r2SCAN+rVV10 run on triclinic C9H18Cl2N6OS [P-1] finished: shortest H–Cl bond length = 2.08 Å
r²SCAN run on orthorhombic Fe5CrTa6 [Cmmm] finished: density of electronic states at ε_F = 0.59 per eV per atom
r²SCAN run on Pd5Au4In [P4/mmm] finished: mean Bader charge on palladium atoms = -0.04 e, mean Bader charge on gold atoms = -0.15 e, mean Bader charge on indium atoms = 0.81 e
r²SCAN run on monoclinic Pt3RuLa6 [P21/c], 99Ru Mössbauer effect finished: isomer shift at Ru nuclei with respect to a metallic Ru absorber = 0.46 mm/s, nuclear quadrupole coupling constant of ruthenium = 0.27 mm/s, principal component of the electric field gradient at the ruthenium site = 3.50 ×10²¹ V/m², asymmetry parameter η of the Ru EFG tensor = 0.53
r2SCAN+rVV10 shifted to the HSE06 gap run on Cs2K2HgBi2 [R-3m] finished: index of refraction at 589 nm for light polarized perpendicular to the c-axis = 2.71, refractive index n_c at 589 nm = 5.15
r2SCAN+rVV10 run on tetragonal Zr6Ba2BBr17 [I4/m] finished: barium 5p occupation number per atom = 6.0, occupied Ba 5p band centre relative to the VBM = -13.84 eV, zirconium 4d occupation number per atom = 2.9, boron 2p occupation number per atom = 2.6, occupied B 2p band centre relative to the VBM = -1.94 eV, bromine 4p occupation number per atom = 5.4
r²SCAN run on hexagonal Sn2Ga3CoY3 [P-62m] finished: compression modulus = 71 GPa
r2SCAN+U run on orthorhombic NpNiPb2O8 [Cmmm] finished: energy above the convex hull = 47 meV atom⁻¹, density ρ = 8.63 g/cc